| Crystal | Space group | Case | Method | Remark | Result |
|---|---|---|---|---|---|
| erbium scandium carbide (ErScC4) | Pmmm | - | PBEsol | - | volume per atom 9.7 A^3/atom |
| RuCoIr intermetallic | P3m1 | - | MACE-MPA-0 (machine-learned potential) | not the ground state | arithmetic mean of the Voigt and Reuss shear moduli 167.8 GPa; E_Hill 421.2 GPa; c11 583.7 GPa; c12 199.3 GPa; c13 137.1 GPa; c33 488.4 GPa |
| InGa2AlO6 | Cm | -0.75% biaxial strain in the (010) plane | PBEsol | - | strain-induced change in total energy 1.463 meV per atom; mean in-plane stress (negative in compression) -2.480 GPa |
| HfSiC2 | P3m1 | +3% biaxial strain in the (0001) plane | WC | doubtful | effective mass of electrons 0.58 m₀ |
| HfMoN2 | P-6m2 | - | r2SCAN+D3(BJ)+SOC | - | ΔHf -1.01 eV atom⁻¹ |
| ordered Ta0.5Nb0.5O2 | Cmmm | at p = 12 GPa | PBEsol | - | average DOS within approximately ±0.2 eV of the Fermi level 0.447 states/eV per atom |
| Zn3S2Te | P3m1 | - | optB88-vdW | - | B0 63 GPa |
| vanadium chromium chloride (VCrCl6) | - | atomically thin sheet, uniaxial strain εyy = +1%, y in-plane and ⊥ shortest lattice vector | HSE06 | - | magnetic moment per atom 0.62 μ_B/atom |